Calculated properties

RbTlGeI4 [I4mm] was studied in r²SCAN+rVV10, where its electron DOS mass m_de equals 0.73 m₀, its effective density of states in the conduction band at 300 K equals 1.5e+19 per cm³, its ΔE to next CB equals 0.00 eV, its hole effective mass equals 0.11 m₀, its density of states effective mass of holes equals 0.42 m₀ and its effective valence band density of states (300 K) equals 6.8e+18 per cm³.

Within DFT-r2SCAN, Zn7Sb2O12 [C2/c] is found to have an electron DOS mass m_de of 0.26 m₀, an effective density of states in the conduction band at 300 K of 3.4e+18 per cm³, a ΔE to next CB of 1.60 eV, a hole effective mass of 3.6 m₀, a density of states effective mass of holes of 5.7 m₀ and an effective valence band density of states (300 K) of 3.4e+20 per cm³.

Within r²SCAN+rVV10, Cs3IBr2 [P-3m1] is found to have an electron DOS mass m_de of 0.37 m₀, an effective density of states in the conduction band at 300 K of 5.7e+18 per cm³, a ΔE to next CB of 1.24 eV, a hole effective mass of 6.9 m₀, a density of states effective mass of holes of 9.0 m₀ and an effective valence band density of states (300 K) of 6.7e+20 per cm³.

Tl6HgBr8 [R-3] was studied in r²SCAN+rVV10, where its electron DOS mass m_de equals 0.72 m₀, its effective density of states in the conduction band at 300 K equals 1.5e+19 per cm³, its ΔE to next CB equals 1.53 eV, its hole effective mass equals 1.4 m₀, its density of states effective mass of holes equals 4.4 m₀ and its effective valence band density of states (300 K) equals 2.3e+20 per cm³.

Within r²SCAN+rVV10, C19H20Ru [P-1] is found to have an electron DOS mass m_de of 9.2 m₀, an effective density of states in the conduction band at 300 K of 7e+20 per cm³, a ΔE to next CB of 0.00 eV, a hole effective mass of 29 m₀, a density of states effective mass of holes of 14 m₀ and an effective valence band density of states (300 K) of 1.3e+21 per cm³.

Within DFT-r2SCAN, FrTlF2 [C2/m] is found to have an electron DOS mass m_de of 1.1 m₀, an effective density of states in the conduction band at 300 K of 2.8e+19 per cm³, a ΔE to next CB of 0.34 eV, a hole effective mass of 2.0 m₀, a density of states effective mass of holes of 3.8 m₀ and an effective valence band density of states (300 K) of 1.9e+20 per cm³.

Na3Sc2RuO6 [C2/m] was studied in DFT-r2SCAN, where its electron DOS mass m_de equals 10 m₀, its effective density of states in the conduction band at 300 K equals 8.1e+20 per cm³, its splitting between the lowest CB and the next like-spin CB equals 1.86 eV, its exchange splitting between the conduction band minima of the two spin channels equals 1.65 eV, its hole effective mass equals 4.3 m₀ and its density of states effective mass of holes equals 3.8 m₀.

Within r²SCAN+U, Li7Ti5O12 [P1] is found to have an electron DOS mass m_de of 5.1 m₀, an effective density of states in the conduction band at 300 K of 2.9e+20 per cm³, a splitting between the lowest CB and the next like-spin CB of 0.02 eV, an exchange splitting between the conduction band minima of the two spin channels of 0.04 eV, a hole effective mass of 4.0 m₀ and a density of states effective mass of holes of 3.0 m₀.

Ni2FeTaO6 [R3] was studied in r²SCAN+U, where its electron DOS mass m_de equals 46 m₀, its effective density of states in the conduction band at 300 K equals 7.7e+21 per cm³, its splitting between the lowest CB and the next like-spin CB equals 0.00 eV, its hole effective mass equals 5.8 m₀, its density of states effective mass of holes equals 11 m₀ and its effective valence band density of states (300 K) equals 8.7e+20 per cm³.

Within r²SCAN+rVV10, CsCl-type ammonium fluoride is found to have an electron DOS mass m_de of 0.49 m₀, an effective density of states in the conduction band at 300 K of 8.6e+18 per cm³, a ΔE to next CB of 4.73 eV, a hole effective mass of 4.6 m₀, a density of states effective mass of holes of 9.9 m₀ and an effective valence band density of states (300 K) of 7.8e+20 per cm³.

Within r²SCAN+rVV10, Al2SnSe4 [Cccm] is found to have an electron DOS mass m_de of 0.93 m₀, an effective density of states in the conduction band at 300 K of 2.2e+19 per cm³, a ΔE to next CB of 0.10 eV, a hole effective mass of 0.57 m₀, a density of states effective mass of holes of 0.90 m₀ and an effective valence band density of states (300 K) of 2.2e+19 per cm³.

Pr4N2Te3 [Pnma] was studied in r²SCAN+rVV10, where its electron DOS mass m_de equals 1.4 m₀, its effective density of states in the conduction band at 300 K equals 4e+19 per cm³, its ΔE to next CB equals 0.00 eV, its hole effective mass equals 0.57 m₀, its density of states effective mass of holes equals 1.1 m₀ and its effective valence band density of states (300 K) equals 2.9e+19 per cm³.